An O atom (bonded to 2 In and 1 Ga; 3.96 Å from the defect) at interstitial H (charge -1; as H on metal; nearest metals Ga at 1.7 Å, In at 2.1 Å, In at 2.4 Å, Zn at 2.8 Å and In at 3.0 Å) in amorphous In-Ga-Zn oxide (In:Ga:Zn = 1:2:1) was studied in r²SCAN (remark: not checked against measurements; a learned potential made the glass; usually not the lowest form at this charge; includes a lasting rearrangement of the glass; without the cell's charged background, about 0.2 eV higher per unit of positive charge; with the core hole its sign may differ), where its initial-state O 1s binding energy relative to the average for oxygen in the defect-free film equals -0.32 eV and its defect-induced initial-state shift in the O 1s binding energy of the same atom equals -0.06 eV.

Within HSE06, substitutional nitrogen on the oxygen site in monoclinic InGaZnO4 (indium gallium zinc oxide) (space group P2/m) (Ga and Zn ordered in rows, charge +1, spin 1, on the O site with 2 Ga and 2 Zn at a mean 1.99 Å, about Cs symmetry, nucleus: Ga with 4 O at 1.84 to 1.88 Å, 2.67 Å from the atom with the most spin) (remark: this charge is never the stable one; the isotropic part lacks core polarization) is found to have a smallest-magnitude principal value of the ⁶⁹Ga hyperfine tensor of -27.8 MHz, a gallium-69 hyperfine parameter along the principal axis of second-strongest coupling of -29.6 MHz and a largest-magnitude principal value of the ⁶⁹Ga hyperfine tensor of -29.7 MHz.

The reaction RuCp2 → C10H9Ru* + H* (by C-H scission, on the surface's metal atoms; RuCp2 = bis(cyclopentadienyl)ruthenium) at a full inhibitor layer of butanal (bound by butanal → C4H7O* + ½ H2; 5.6 per nm²) on bare TiN(100) (1.78 nm² cell, gas at 10 Pa) was studied in transition-state theory on optB88-vdW//r2SCAN+rVV10 (remark: not checked against measurements; from a constrained structure, not a true saddle; with estimated vibrations), where its log10 of the forward rate constant from the adsorbed state (s⁻¹) at 250 °C equals -41.1.

A Zn atom (bonded to 5 O; 2.52 Å from the defect) at interstitial H (charge -1; as a hydroxyl; nearest metals Zn at 2.5 Å, Zn at 2.5 Å, Zn at 2.6 Å, In at 2.7 Å and In at 2.7 Å) in amorphous multicomponent oxide with In, Ga and Zn cations in a mole ratio of 2:1:3 was studied in r²SCAN (remark: such values missed their lab check; a learned potential made the glass; metals trap two of the electrons, and in HSE06 such forms are almost never as stable as charge +1; includes a lasting rearrangement of the glass), where its nuclear quadrupole coupling constant C_Q of ⁶⁷Zn equals 13.9 MHz and its quadrupole asymmetry parameter η equals 0.55.

AlCl2F adsorbed on Al-terminated γ-TiAl(110) was studied in detailed balance with unit sticking on r2SCAN+rVV10//rev-vdW-DF2 (remark: the same calculation in rev-vdW-DF2 missed its lab check on binding energies; the slab's lower magnetic state isn't used), where its log₁₀ of the desorption rate coefficient in s⁻¹ at 200 °C equals -6.8, its log₁₀ of the desorption rate coefficient in s⁻¹ at 300 °C equals -2.7 and its log₁₀ of the desorption rate coefficient in s⁻¹ at 400 °C equals 0.2.

gaseous ReO3(OH) (name: hydroxotrioxorhenium) was studied in ωB97M-V//ωB97X-D3(BJ), where its positive-ion energy change on relaxing from the neutral's geometry equals -0.42 eV and its energy change of the anion on relaxation from the neutral geometry equals -0.79 eV.

Within PBE0-D3(BJ), the gas-phase reaction W(CO)5(N2) → W(CO)4(N2) + CO is found to have a W-C bond distance to the departing ligand in the reactant complex of 2.045 Å, a total WMBO to the leaving ligand of 0.83, a reciprocal of the compliance constant of the bond that breaks of 239 N/m, a sum of Bader atomic charges over the leaving ligand in the reactant of -0.27 e and a bond snapping energy (electronic, unrelaxed fragments) of 220 kJ/mol.

Within DLPNO-CCSD(T)/CBS//B3LYP-D4 plus ωB97M-V/SMD solvation, the aqueous reaction HF + Si(OH)3(OSiF2(OSi(OH)3)) → Si(OH)4 + Si(OH)3(OSiF3) (undissociated molecules at 1 mol/L in pure water, no explicit solvent) (remark: checked against only a few measurements; the continuum hydrates HF too weakly) is found to have a ΔG_rxn at 25 °C of -19.0 kJ/mol.

Within r2SCAN + SOC + Boltzmann transport with a constant mean free path, rock-salt YSe (space group Fm-3m) (r2SCAN structure) (remark: the same calculation in r2SCAN missed its lab check; the lattice has imaginary phonons at 295 K in one or more functionals) is found to have a Hall carrier concentration nH at 295 K (from the magnitude of the mean RH) of 2.67 ×10²² cm⁻³ and a ratio of Hall mobility to mean free path (in nm) at 295 K of 2.18 cm²/(V s).

the In_Al defect 4.2 Å beneath the Al/Ni-terminated (110) surface of NiAl was studied in rev-vdW-DF2, where its height of In relative to the top atomic plane of the clean surface equals -4.13 Å, its In displacement from the ideal lattice site equals 0.03 Å, its shortest In–Ni distance equals 2.59 Å, its shortest In–Al distance equals 2.90 Å, its Bader charge on In equals 0.15 e and its largest shift in a host atom's position equals 0.15 Å.

W(110) with one W atom 2.2 Å below the surface replaced by Ga was studied in RPBE on rescaled rev-vdW-DF2 geometries (remark: the same calculation in rev-vdW-DF2 missed its lab check on pure metals), where its ΔE_sub (Ga from GaH3(g) − 3/2 H2(g), W to W(s)) equals -0.22 eV and its segregation energy ΔE_seg referenced to a like site 4.4 Å beneath the surface (negative values favour this site) equals 0.16 eV.

Within PBEsol on r2SCAN+rVV10 geometries, a polar Pca2_1 ZrO2(001) slab between the (110) faces of two tungsten electrodes shorted together (6 cation planes thick, bcc W strained to fit the film, abrupt single-domain model, polarization counted from cubic fluorite) (remark: not checked against measurements; the film is so thin that its interfaces distort its middle) is found to have an E⊥ in the film (normal to the film plane, negative if opposing P) of 1.1 MV/cm.

Within scalar-relativistic PBE0, the He + Ne system (two neutral atoms in free space) (lowest electronic state found, head-on collision, by centre-of-mass energy) (remark: the same calculation in r2SCAN missed its lab check on noble gases' repulsion below 80 eV) is found to have an internuclear separation at closest approach for E = 1 eV of 1.544 Å, an internuclear separation at closest approach for E = 3 eV of 1.291 Å, an internuclear separation at closest approach for E = 10 eV of 1.006 Å, an internuclear separation at closest approach for E = 30 eV of 0.714 Å, an internuclear separation at closest approach for E = 100 eV of 0.4137 Å and an internuclear separation at closest approach for E = 300 eV of 0.2606 Å.

the gas-phase dissociative electron attachment e⁻ + InMe(Me-amd) → InMe⁻ + Me-amd (Me-amd: N,N'-dimethylacetamidinato) was studied in B2GP-PLYP-D3(BJ)//ωB97X-D3(BJ) (remark: not checked against measurements), where its 0 K thermochemical limit for the reaction equals 1.94 eV.

Within transition-state theory on HSE06-D3(BJ)//r2SCAN+rVV10, the reaction [C5H7O2]* + Mo(C6H6)2 → [C5H7O2]Mo(C6H6)* + C6H6 at a full inhibitor layer of acetylacetone (enol) (bound by Hacac + OH* → C5H7O2* + H2O; 3.6 per nm²), less one molecule per cell, on amorphous Al2O3 with 7.2 OH per 100 Å² of surface (1.11 nm² cell, gas at 10 Pa) (remark: not checked against measurements; a lower path may exist; an unconfirmed saddle; one patch of a glass that a learned potential made; the slab has a lower form; with estimated vibrations) is found to have an Arrhenius activation energy of the reaction from the adsorbed state at 250 °C of 2.56 eV, a log10 of the forward rate constant from the adsorbed state (s⁻¹) at 250 °C of -11.2 and a log10 kr (reverse reaction, kr in s⁻¹) at 250 °C of -1.3.

Within HSE06, substitutional arsenic on the phosphorus site in zinc-blende boron monophosphide is found to have an only stable charge state of 0.00 e.